DFT results

tetragonal Sc4Mg3Al intermetallic (space group P4/mmm) by DFT-r2SCAN -> computed bandgap 0.00 eV
rhombohedral Ru5Rh4 intermetallic (space group R-3m) by r²SCAN+rVV10 -> computed bandgap 0.00 eV
monoclinic Li4Ni3Fe(PO4)4 (space group Pm) by r²SCAN+U -> computed bandgap 2.50 eV
monoclinic Y5Se7 (yttrium selenide) (space group C2/m) by r²SCAN+rVV10 -> computed bandgap 0.00 eV
defect chalcopyrite CdGa2Te4 by G0W0 with spin-orbit coupling -> computed bandgap 1.91 eV
orthorhombic N2O (space group Pnma) by r²SCAN+rVV10 -> computed bandgap 6.36 eV
Tl3Cu3Ta2S8 (space group C2) by DD-r²SCANH with spin-orbit coupling -> computed bandgap 2.87 eV
Ti3WN4 (space group Pm-3m) by DFT-HSE06 -> computed bandgap 0.00 eV